Computed values

ScTiSbO₆ in Pnc2, No. 30 was studied in r²SCAN+rVV10, where its D_calc equals 5.19 g/cm^3, its formation energy with respect to competing phases equals 10 meV/atom and its cohesive energy (E_coh) equals 6.09 eV per atom.
Cs₂TlFeF₆ in Fm3̄m, No. 225 was studied in r²SCAN+U, where its D_calc equals 5.41 g/cm^3 and its formation energy with respect to competing phases equals -15 meV/atom.